Task: estimate the PET-OMat-S (machine-learned potential) result for SnSi<sub>2</sub>Ge<sub>3</sub> (P3m1) ((11-20) plane strained biaxially by -0.8%).
Answer: energy relative to the unstrained cell 1.321 meV/atom and mean in-plane stress, positive in tension -1.075 GPa

Task: estimate the BLYP result for ordered Mg<sub>0.5</sub>Zn<sub>0.5</sub>O (R-3m) ((0001) plane strained biaxially by -1.5%).
Answer: energy relative to the unstrained cell 4.819 meV/atom and mean in-plane stress, positive in tension -5.561 GPa